First-principles data

Calculations on barium zirconium osmium oxide (Ba3Zr2Os2O12) (P63/mmc, hexagonal) with r²SCAN yield a net magnetic moment of 0.00 μB/atom.

Calculations on strontium chromium tungsten oxide (Sr2CrWO6) (I4/mmm, tetragonal) with r²SCAN yield a net magnetic moment of 0.20 μB/atom.

Calculations on SrSc2Pt3 intermetallic (P6/mmm, hexagonal) with r²SCAN yield a net magnetic moment of 0.00 μB/atom.

With r²SCAN, we obtain for manganese oxide (Mn4O3) (I222, orthorhombic) a net magnetic moment of 0.00 μB/atom.

With r²SCAN, we obtain for BiZnO2Cl (P4mm, tetragonal) a net magnetic moment of 0.00 μB/atom.

Calculations on Ga5As3Te3 (Pmm2, orthorhombic) with r2SCAN+rVV10 yield a net magnetic moment of 0.00 μB/atom.

With r2SCAN+U, we obtain for Fe5O7F (Cm, monoclinic) a net magnetic moment of 0.38 μB/atom.

With r2SCAN+U, we obtain for Tl2MnCrCl6 (P21/c) (remark: the magnetic order is undecided) a net magnetic moment of 0.90 μB/atom.